Simulation summary

Q: What does r2SCAN+rVV10 give for CuAsSe (Pnma)?
A: The magnetic moment is 0.00 μB per atom.

Q: What does r2SCAN+rVV10 give for Cs2MgTe2 (Ibam)?
A: The bulk modulus is 17 GPa.

Q: What does r²SCAN give for RuSi15C16 (Cm)?
A: The formation energy is -0.17 eV per atom.

Q: What does r²SCAN give for La9Co2Sn3 (P-3m1)?
A: The mean energy of a set of vacancies is 0.97 eV.

Q: What does r²SCAN give for MgHfO3 (R3c)?
A: The bulk modulus is 172 GPa.

Q: What does r²SCAN give for the (103) surface plane of Bi2FeO6 (P42/mnm)?
A: The surface energy is 0.65 J/m².

Task: estimate the r²SCAN result for the (100) surface of Hf3GeO8 (I-42m).
Answer: surface energy 1.68 J/m²

Q: What does RPBE give for the (100) surface plane of Pt5Ge2 (C2/c) (remark: on (100), next to Pt)?
A: The barrier to splitting gaseous CH4 in RPBE is 1.46 eV, the transition-state energy for splitting CH4 in RPBE is 1.46 eV and the energy of CH4's fragments side by side in RPBE is 1.09 eV.

Q: What does r²SCAN give for Mg3NiRh2 (Cmmm)?
A: The density is 6.45 g/cm³, the energy above competing phases is 14 meV/atom and the states at Fermi level is 0.47 per eV per atom.

Q: What does r2SCAN+rVV10 give for CsAuGeSe3 (C2/m)?
A: The formation energy is -0.65 eV per atom.

Task: estimate the r²SCAN result for the (11-21) surface plane of YPd2Al3 (P6/mmm).
Answer: work function 4.21 eV

Q: What does r²SCAN give for BSe (R-3m)?
A: The density-of-states mass of the electrons is 1.54 mₑ, the density-of-states mass of the holes is 1.09 mₑ, the electrons' least distance to the next band, among the states near their edge is 0.60 eV, the electron mass in the lightest direction is 0.32 mₑ, the electron mass in the heaviest direction is 0.56 mₑ and the distance from the electrons' edge to the other spin's is 0.00 eV.